When a neutral aluminum monovacancy in Ba3Al3N5 (P-1, no. 2) (Al-rich) is calculated with r²SCAN, the defect formation enthalpy ΔHf is 6.06 eV.

When a (110)-oriented surface of Ga2SnTe (I-42d, no. 122) is calculated with the study of adsorption in HSE06+D4 (starting from r2SCAN's structures) (remark: at this coverage), the ΔE_ads of H (HSE06-D4) is 0.12 eV.

When CoAl3O6 (R3) is calculated with HSE, the computed bandgap is 4.83 eV.

When Cu2SiSe3 (Cc, no. 9) is calculated with r2SCAN+rVV10, the mass density is 5.32 g/cm³ and the cohesive energy of the solid is 3.88 eV/atom. Measurements on it find a density of 5.237 g/cm³ (β, monoclinic, X-ray density).

When MgAlCrO4 spinel (Imma, no. 74) is calculated with HSE, the computed minimum direct energy gap is 5.26 eV.

When chalcopyrite copper gallium ditelluride is calculated with the study of doping limits (r2SCAN+rVV10, against HSE06's band edges), the n-type doping limit below the conduction band minimum is 0.764 eV and the p-type Fermi-level pinning energy above the valence-band maximum is -0.41 eV.

When the (010) surface of NiPd2Te2 (Ibam) (no spin) is calculated with r2SCAN+rVV10, the electron work function is 4.68 eV.

We ran r²SCAN on Ti3O2 (R-3c, no. 167) and found that its magnetic moment per atom is 0.00 μ_B/atom.

We ran r²SCAN on a (110)-oriented surface of LiPt7 (Fm-3m, no. 225) and found that its electron work function is 5.04 eV.

When Sr2MnGaO5 (Ima2, no. 46) is calculated with r²SCAN, the mass density is 5.27 g/cm³, the decomposition energy (negative if stable) is 1 meV per atom and the cohesive energy of the solid is 5.27 eV/atom.

We ran HSE on Ba2Hf3O8 (C2/m) and found that its computed minimum direct energy gap is 5.77 eV.

When HfSn15S32 (R-3m, no. 166) is calculated with r2SCANh, the magnetic moment per atom is 0.00 μ_B/atom.

We ran HSE on BiIn3Te2 (I4/mmm, no. 139) and found that its computed bandgap is 0.00 eV.

We ran HSE on La2SnSe (I4_1/amd, no. 141) and found that its computed bandgap is 0.00 eV.

We ran r²SCAN on a neutral zinc monovacancy in Mg4ZnSe5 (P2_1, no. 4) (Zn-rich) and found that its defect formation enthalpy ΔHf is 4.40 eV.

When Ca6N2Te3 (R-3c, no. 167) is calculated with r2SCAN+rVV10, the E_form is -1.58 eV/atom.